Simulation summary

crystal	space group	case	experimental value	functional	result
PdSBr	C2/m	+3% biaxial strain in the (001) plane	-	evGW@r²SCAN	calculated smallest direct gap 2.383 eV
Ba₂OPSbZn₂	Cm, #8	in the Ba₂Zn₂PAsO lattice	-	DFT (PBEsol)	calculated smallest direct gap 0.227 eV
AsGa₂P	Pmc2₁, #26	-	GaP0.5As0.5 (alloy, F-43m): smallest direct gap 2.04 eV (polycrystal, 1e+17 carriers per cm³, 300 K, electroreflectance)	hybrid DFT (HSE06)	calculated smallest direct gap 1.714 eV; shear modulus (Hill average) 51.30 GPa; Young's modulus (Hill average) 126.7 GPa; Poisson's ratio (Hill average) 0.234; Vickers hardness (empirical estimate) 7.747 GPa; longitudinal speed of sound in a polycrystal 5.603 km/s
barium calcium magnesium antimonide (BaCaMg₄Sb₄)	Cmme, #67	-	-	DFT (r2SCAN)	calculated smallest direct gap 0.733 eV
rubidium potassium sodium arsenide (RbKNaAs)	P6₃mc, #186	-	-	rSCAN	calculated smallest direct gap 0.457 eV
tetragonal zirconium oxysulfide	-	-	-	hybrid DFT (HSE06)	calculated smallest direct gap 1.552 eV
K-Au-Sn compound K₃AuSn₄	Pmmn, #59	pressurized to 3 GPa	-	M06-SX	calculated smallest direct gap 0.831 eV
C8H18N2Se4	C2/m	-	-	ωB97X	calculated smallest direct gap 6.880 eV